When NbRuWTe6 [P21] is calculated with r2SCAN+rVV10, the cell volume per atom is 26.8 Å³/atom.

We ran HSE06 on Al5GeV3SiO16 [P1] and found that its cell volume per atom is 9.1 Å³/atom.